First-principles data

## amorphous In-Ga-Zn oxide (In:Ga:Zn = 3:1:1), Ga atom (bonded to 4 O at 1.81 to 1.91 Å), defect-free, quenched sample 3
r2SCAN with semicore states results
remark: such values missed their lab check; a learned potential made the glass
C_Q(⁷¹Ga): 18.0 MHz

## reduced-density amorphous InGaZnO4 (ρ = 5.24 g cm⁻³), Zn atom (neighbours O at 1.99, 2.00 and 2.03 Å; H at 1.73 Å; nearest metal Zn at 2.73 Å; 1.73 Å from the defect) at an O vacancy holding one H (charge +1; as H on metal; the missing O was bonded to 1 In, 1 Ga and 1 Zn; nearest metals In at 2.1 Å, Zn at 2.4 Å, Ga at 3.3 Å, In at 3.5 Å and Zn at 3.7 Å)
DFT-r2SCAN results
remark: such values missed their lab check; a learned potential made the glass; includes a lasting rearrangement of the glass
QCC C_Q for Zn-67: 14.1 MHz
quadrupolar asymmetry: 0.86

## freestanding ZrO2 membrane with (101) faces and 3 cation layers, derived from the monoclinic P21/c polymorph, bare
r2SCAN+rVV10 results
remark: not checked against measurements; it may have no barrier to the lower form; only metastable; the k-mesh can miss a band edge
mean electron affinity χ of the two faces, referenced to the bulk conduction band minimum: 3.42 eV

## Si0.5Ge0.5(100)-(2×1):Cl (one Cl per dimer atom), etch step (*Ge)2(*SiCl)GeCl + Cl2(g) → (*Ge)2GeCl2 + *SiCl2 (Cl2 breaking the Ge-Si dimer bond), at the Ge that starts bonded to Cl at 2.16, Ge at 2.44, Ge at 2.45 and Si at 2.47 Å, whose 2.47 Å bond breaks, 1.22 nm² cell
RPBE//r2SCAN+rVV10 results
remark: r2SCAN+rVV10 missed its lab check on barriers; a lower path may exist; a state is metallic, and so sensitive to the k-mesh; one random arrangement of the alloy
energy barrier from the adsorbed reactants to the transition state: 1.79 eV
energy of the transition state with respect to the infinitely separated reactants: 1.88 eV
reverse activation energy: 2.05 eV
effective barrier (largest energy rise from an earlier to a later state along the pathway): 1.88 eV

## gas-phase reaction [In(iPr)3]2 → 2 In(iPr)3
ωB97M-V//PBE0-D3(BJ) results
remark: the dimer is a loose pair
ΔH_298K of dissociation: 51.5 kJ mol⁻¹
reaction Gibbs energy, Δ_rG, at T = 298 K and p = 1 bar: -23 kJ mol⁻¹
reaction Gibbs energy, Δ_rG, at T = 500 K and p = 1 bar: -75 kJ mol⁻¹
reaction Gibbs energy, Δ_rG, at T = 700 K and p = 1 bar: -125 kJ mol⁻¹

## reaction Si(OH)3-SiH3 + OH⁻ (Si-Si cleavage, aqueous, Si cluster model), 1 further explicit water, etchant at 1 mol/L, associative path
r2SCAN-D4/SMD//B3LYP-D4 results
remark: this method missed its lab check; with so few waters the separated reactants lie too high, so the etchant seems too reactive
G_rel of the product complex (25 °C, reference: infinitely separated reactants): -136.3 kJ mol⁻¹

## gas-phase reaction Ti(NEt2)4 → Ti(NHEt)(NEt2)3 + C2H4
r2SCAN-D4//PBE0-D3(BJ) results
remark: not checked against measurements
molar enthalpy of reaction, Δ_rH_m, at 298 K: 72.8 kJ mol⁻¹

## Pb2ZrTiO6 [R3m, No. 160], arsenic-for-oxygen substitution, on the 9b site with 1 Zr + 1 Ti + 1 Pb neighbours at a mean 2.19 Å
DD-RSH-CAM results
remark: an unsure finite-size correction; this method missed its lab check
charge-state transition level (5+/1-) referenced to the VBM: 2.46 eV
charge-state transition level (5+/1-) under the CBM: 1.92 eV

## Ti-site-substituted SrTiO3 in the perovskite structure (1 C per 8 f.u.), stress-free, space group P1, pseudocubic axes a ≤ b ≤ c, single domain at 0 K and fixed strain
r2SCAN+rVV10 with PBEsol's Born charges and ε∞ results
remark: this method missed its lab check; the cell is polar, so this may be a frozen ferroelectric's response; omits the quantum motion that keeps real SrTiO3 non-polar
lowest principal static dielectric constant: 75.2
intermediate principal component of the diagonalized static dielectric tensor: 110
maximum principal static relative permittivity: 121

## OH-terminated amorphous SiO2 (4.1 OH nm⁻²), reaction O-H* + Mo(C6H6)2 → O-Mo(C6H6)(C6H6·H)* at a full inhibitor layer of bis(dimethylamino)dimethylsilane (bound by SiMe2(NMe2)2 + H* → SiC4H12N* + C2H7N; 2.1 per nm²), 1.45 nm² cell, gas at 10 Pa
transition-state theory on HSE06-D3(BJ)//r2SCAN+rVV10 results
remark: not checked against measurements; one patch of a glass that a learned potential made; the slab has a lower form; with estimated vibrations
log10 of the rate constant from the adsorbed state in s⁻¹ at 250 °C: -12.6

## SiMe3Cl adsorbed on bare β-Mo2N(001), coverage 0.69 per nm², intact
r2SCAN+rVV10 results
remark: the surface is metastable, as it has a lower form; at best metastable, as a reacted form is lower in r2SCAN+rVV10
shortest bond length between an Cl atom of the adsorbate and an Mo atom of the surface: 2.67 Å
largest Si-Cl bond length change, adsorbed minus free molecule: 0.046 Å
largest C-H bond length change, adsorbed minus free molecule: 0.012 Å

## the reaction MoCl4(g) + 2/3 B2H6(g) → Mo(s) + 4/3 BCl3(g) + 2 H2(g)
r2SCAN+rVV10//rev-vdW-DF2 results
remark: this method missed its lab check, putting depositions too far uphill
reaction energy from total electronic energies: -0.95 eV
ΔG_rxn (200 °C, each gas at 1 bar): -1.94 eV
ΔG_rxn (300 °C, each gas at 1 bar): -2.10 eV
ΔG_rxn (400 °C, each gas at 1 bar): -2.26 eV

## Si DB backed by three C atoms near the 4H-SiC(11-20)/SiO2 interface, 0.8 Å into the 4H-SiC from interface 2
DFT-HSE06 results
remark: one site in one model; this method failed its lab check
thermodynamic transition level ε(+1/0) relative to the 4H-SiC valence band maximum: 1.69 eV
thermodynamic transition level ε(0/-1) relative to the 4H-SiC valence band maximum: 2.94 eV

## reaction Al(CH3CH(CH2)CH3)(N(CH3)2)* → Al(CH3CH(CH2)CH3)* + N(CH3)2* on Al-terminated γ-TiAl(110)
harmonic transition-state theory on optB88-vdW//rev-vdW-DF2 results
remark: the same calculation in rev-vdW-DF2 missed its lab check on barriers
log10 of the forward rate constant in s⁻¹ at 200 °C: 5.4
log10 of the forward rate constant in s⁻¹ at 300 °C: 6.8
log10 of the forward rate constant in s⁻¹ at 400 °C: 7.8
log10 k_b (s⁻¹ per site, unit coverages) at 300 °C: 8.7

## amorphous In-Ga-Zn oxide (In:Ga:Zn = 1:3:2), Zn atom (neighbours O at 1.96, 1.96, 1.98 and 2.10 Å; H at 1.79 Å; nearest metal Zn at 2.96 Å; 1.79 Å from the defect) at interstitial H (charge 0; as H on metal; nearest metals Zn at 1.8 Å, Ga at 1.9 Å, Ga at 2.8 Å, Ga at 2.8 Å and Zn at 3.1 Å)
HSE06 on r2SCAN geometries results
remark: a learned potential made the glass; this form is never the stable one in HSE06
integrated s spin density within the atom's PAW sphere: -0.012 electrons
p spin population ρ_p inside the atom's PAW sphere: -0.001 electrons
d-projected spin population within the atomic PAW sphere: 0.056 electrons

## chlorine interstitial defect in a-In-Ga-O, In/Ga = 1/2, charge -1, as a chloride ion, with Cl bonded to Ga at 2.33 Å
DFT-r2SCAN results
remark: a learned potential made the glass
ω_max of the defect (harmonic, host fixed): 279 cm⁻¹
Bader charge on that Cl atom: -0.68 e